Calculated properties

Task: estimate the PBE0-D3(BJ)/SMD//B3LYP-D4 result for the reaction of HF with SiH(OH)(GeH3)2 in water to give SiHF(GeH3)2 and H2O (1 M undissociated species in pure water, implicit solvent only) (remark: checked against only a few measurements; the continuum hydrates HF too weakly).
Answer: Gibbs energy of reaction at 25 °C -29.9 kJ/mol